Computed values

[r2SCAN] CuPt2La3 [Pnma]: shear modulus = 15 GPa, Young's modulus = 42 GPa